gas-phase dissociation Si(NMe2)3(OiPr)⁺ → Si(NMe2)2(OiPr) + NMe2⁺ (rearranged) by ωB97M-V//ωB97X-D3(BJ) (remark: not checked against measurements) → reaction energy for dissociation at 0 K 2.91 eV
m-ZrO$_2$ (001) slab in vacuum (P21/c, 6 cation layers), H$_2$O adsorbed on both faces, 3 per 27 Å² on each by r2SCAN+rVV10 (remark: not checked against measurements; sensitive to the arrangement of H; the k-mesh can miss a band edge) → χ (bulk CBM, two-surface average) 1.97 eV
Ga$_7$AlAs$_8$ in F$\bar{4}$3m, Si$_{Ga}$ center, ordered compound, not a random alloy, Wyckoff site 4a, 4 × As at d$_{avg}$ = 2.46 Å, Δμ$_i$ = 0 for every element i (relative to the pure element) by r2SCAN with HSE06 band edges (remark: not checked against measurements) → formation energy (E$_F$ = E$_g$/2) 1.01 eV, energetically most favorable charge state, Fermi level halfway between VBM and CBM 1 e
Al(CH$_3$)$_3$Cl on the Al/Ru-terminated (110) surface of RuAl by RPBE//rev-vdW-DF2 (remark: the same calculation in rev-vdW-DF2 missed its lab check; some starts fell apart, so it may be short-lived) → energy of formation from Al(s), CH$_4$(g), HCl(g) and H$_2$(g) 1.23 eV
N$_2$ adsorbate on a bare m-HfO$_2$(001) slab, molecularly adsorbed at 0.95 per nm² by r2SCAN+rVV10 (remark: the surface is metastable, as it has a lower form) → length of the shortest adsorbate-to-surface N-Hf bond 2.53 Å, largest change in N–N bond distance upon adsorption 0.000 Å
gaseous LaCl2(NiPr2), name: dichloro(diisopropylamido)lanthanum by binary-encounter-Bethe (BEB) theory on Hartree-Fock orbitals with an ωB97M-V threshold (remark: not checked against measurements) → total EI cross section (8 eV) 0.0224 Å², total EI cross section (10 eV) 0.430 Å², total EI cross section (12 eV) 1.09 Å², total EI cross section (15 eV) 4.09 Å², total EI cross section (20 eV) 10.4 Å², total EI cross section (30 eV) 19.3 Å²
RuO$_4$ on an initially clean (100) surface of MgO, molecularly adsorbed at 0.71 per nm² by rev-vdW-DF2//r2SCAN+rVV10 (remark: not checked against measurements; the gap nearly closes, so it's sensitive to the cell and method) → adsorption energy (negative if bound) -0.79 eV
clean Mo(110) surface, band of the O-C stretch of CH2 bonded to two Mo and O (one mode per cell) at the reacting site after the step OMe* → H2C=O* + H* (earlier: OMe is adsorbed alone), simulation cell of 1.1 nm² by DFT (PBEsol) (remark: the product may have lower forms) → average length of the bonds undergoing the stretching vibration 1.426 Å
third transition state in the aqueous cleavage of the Si-C bond of SiF3-C2H5 (a cluster model of a low-k film, as made or after a plasma) by HF2⁻, 3 further explicit waters, etchant at 1 mol/L, associative path; at this point: Si-C breaks and H transfer by B3LYP-D4/C-PCM → Si–C(leaving group) distance 2.195 Å, imaginary frequency magnitude 1277 cm-1
zinc-blende InP in F-43m, interstitial In, net spin 0 μB at charge +3 and 1 μB at charge +2 by DD-r2SCAN (remark: such barriers missed their lab check, and real ones can be far lower) → electron capture barrier E$_b$ (classical, CCD, initial charge state q = +3) 1.05 eV, Marcus activation energy for electron capture by the defect in charge state +3 0.61 eV, ΔE$_b$ for hole capture, q = +2 (classical, from potential energy curves along the configuration coordinate) 0.27 eV, non-radiative hole-capture barrier by Marcus theory, starting from charge state +2 0.31 eV
rhombohedral bismuth selenide in R$\bar{3}$m, Ta$_{i}$ center by r2SCAN+rVV10 → net atomic charge of Ta from Bader analysis, defect charge state +5 1.99 e, net atomic charge of Ta from Bader analysis, defect charge state +4 1.83 e, net atomic charge of Ta from Bader analysis, defect charge state +3 1.66 e
bare Ta(110), ordered monolayer of the sulfonic acid C6H6O3S (R-SO3H → RSO3* + ½ H2, R = phenyl) by BEEF-vdW on rev-vdW-DF2 geometries (remark: not checked against measurements; a small difference, which magnifies errors; at one density or more, a ring has leant over, and binds through its carbons) → reaction energy per additional molecule as coverage goes from 3.72 to 4.35 nm⁻² (negative if favourable) -0.8 eV